Computed values

vanadium iridium oxide (VIrO5) (C2/c), point defect Va_Ir^0, 28 atoms/cell; DFT-r2SCAN; mean outward shift of the defect site's first shell of neighbours: 0.180 Å; largest shift of a host atom: 0.358 Å
TiRh3 (Pm-3m), Lu substituting for Ti, 12.5% Lu; DFT-PBEsol; density of states within about 0.4 eV of the Fermi level: 0.910 states/eV per atom
Ag2GaBS4 (I-4); PET-MAD-S 1.6 (machine-learned potential) (remark: without LO-TO splitting); top optical phonon: 583 cm⁻¹
lithium silver lutetium telluride (Li3AgLu4Te8) (P-3m1); DFT-HSE06; energy of formation: -1.4 eV per atom
Sr-Mg-In compound SrMgIn3 (I-4m2); WC; density of states within about 0.2 eV of the Fermi level: 0.263 states/eV per atom
Sn2Ge3C (P3m1), (11-20) slab, slab thickness = 7.9 Å; DFT-HSE06; calculated smallest direct gap: 0.383 eV
Mg2C3 (Pnnm), Re substituting for Mg, 1 in 16; DFT-HSE06 (remark: doubtful: it includes the strain energy of another functional's geometry); substitution energy: 4.3 eV
Ca-Au-Ag compound Ca2AuAg (Fm-3m), point defect Vac_Ag^0, pure-element reservoirs, 32-atom supercell; DFT-r2SCAN; defect formation energy: 0.5 eV
Y2NiAs2 (P63/mmc), (11-20) surface, 8.1 Å film; DFT-HSE06; electron affinity: 3.4 eV
Be2SnSiSb3As (P1); DFT-PBEsol; transverse speed of sound in a polycrystal: 2.697 km/s; elastic Debye temperature: 306.9 K
Hf-Pd-Sn compound Hf2Pd9Sn (P4/mmm), point defect Au_Pd (site 1 of 4), 1 in every 18 substituted; DFT-PBEsol; density of states within about 0.4 eV of the Fermi level: 0.236 states/eV per atom
TiNb5Co6 (Immm); PET-OMat-S (machine-learned potential); bulk modulus: 186 GPa